Crystal  Space group  Method  Remark  ΔE<sub>mix</sub> vs. P2/m RbTlIn<sub>2</sub>I<sub>4</sub> and P2/m RbTlIn<sub>2</sub>Cl<sub>4</sub> [meV per atom]
monoclinic In<sub>2</sub>TlRbI<sub>2</sub>Cl<sub>2</sub>  P2/m, #10  PET-MAD-S 1.6 (machine-learned potential)  doubtful: the cell and its end members may not have kept one structure  50.58